DFT results

compound	space group	functional	result
CoK<sub>5</sub>O<sub>2</sub>Se	No. 123	r2SCAN+rVV10 shifted to the HSE06 gap	calculated absorption onset energy minus bandgap 0.00 eV; optical absorption edge at 10 μm⁻¹ (direct transitions only) 2.72 eV; direct-transition absorption coefficient α(589 nm) 0.00 per μm; ideal PCE at 0.5 μm absorber thickness (direct transitions only) 14.1 %
Ba<sub>2</sub>CaIn<sub>3</sub>Pt<sub>4</sub>	No. 115	DFT-r2SCAN	reflectivity for light of wavelength 450 nm 36 %; reflectivity for light of wavelength 550 nm 51 %; reflectivity for light of wavelength 633 nm 56 %; reflectivity for light of wavelength 650 nm 57 %